First-principles data

Calculations on hafnium ditelluride (HfTe₂) (P3̄c1) (temperature: 300) with Boltzmann equation in PET-MAD, on a structure that the potential relaxed and DFT didn't yield a mean frequency-normalised phonon linewidth at 300 K from MLIP-based Boltzmann transport of 2.20 %, a coherence (tunnelling) conductivity normalised to total κL at 300 K (BTE, MLIP force constants) of 13.00 %, a relative contribution of four-phonon processes to the scattering of heat-carrying modes at 300 K, from the Boltzmann transport equation with a machine-learned potential of 7.0 % and a phonon MFP at 50% of cumulative κL at 300 K from the Boltzmann transport equation with an MLIP of 78.3 nm.